[rev-vdW-DF2] (101) surface of α-cristobalite SiO₂ with 4.9 Q³ silanols/nm², band of the Si-H stretch of SiH2 bonded to two O (2 modes per cell) at the reacting site after the step O-SiH3* + H2O → O-SiH2(OH)* + H2 (earlier: SiH3(NiPr2) binds at O-H and loses NiPr2 as HNiPr2), cell covering 1.6 square nanometres (remark: the product may have lower forms): mean length of the stretching bonds = 1.485 Å
[PBEsol] bare Si(001) slab with the (2×1) reconstruction, band of the Ge-H stretch of GeH bonded to three Si (one mode per cell) at the reacting site after the step SiH2Cl2(g) → SiHCl2* + H* (at neighbouring atoms of two dimers in one row (bare Ge and bare Ge)), cell covering 2.4 square nanometres (remark: the product may have lower forms): mean length of the stretching bonds = 1.549 Å
[rev-vdW-DF2] (0001) surface of β-Si₃N₄ bearing 6.0 NH₂ and 6.0 NH per square nanometer, band of the antisymmetric N-H stretch of weakly hydrogen-bonded NH2 bonded to Si (2 modes per cell) at the reacting site before the step N-H* + SiMe2(NMe2)2 → N-SiMe(NMe2)2* + CH4, cell covering 1.5 square nanometres: mean length of the stretching bonds = 1.021 Å
[PBEsol] hydroxylated (-111) surface of monoclinic HfO₂ with 2.3 terminal OH/nm², 2.3 bridging OH/nm² and 2.3 H₂O/nm², band of the O-H stretch of hydrogen-bonded OH bonded to two Hf (3 modes per cell), cell covering 1.3 square nanometres: mean length of the stretching bonds = 0.992 Å